First-principles data

[r²SCAN] BaSnGe (#14): magnetic moment = 0.00 μB per atom
[r²SCAN] Ba2ZnAs2 (Ibam): density = 5.29 g/cm³, energy above competing phases = -64 meV/atom, cohesive energy = 3.42 eV/atom
[r²SCAN] Fe8Sn(21-31) (#148): surface energy = 2.15 J/m²
[HSE] MgScGaTiO6 (#146): computed band gap = 5.29 eV
[G0W0@r2SCAN (with r2SCAN's spin-orbit coupling added)] Cd2TeSe (#115): computed excess of the least direct gap over the band gap by G0W0 with spin-orbit coupling = 0.00 eV
[TASK] PaNb3O10 (#191): computed excess of the least direct gap over the band gap in TASK = 0.06 eV
[r²SCAN] Ba3Pt4Al2 (#189): field gradient Vzz at Al = 3.58 10²¹ V/m², asymmetry η of the gradient at Al = 0.00, quadrupole coupling of ²⁷Al = 12.71 MHz
[r²SCAN] K4ZnSeS2 (#2): share of the positive part of the expansion at 300 K that modes with a negative Grüneisen parameter cancel, by r2SCAN = 3 %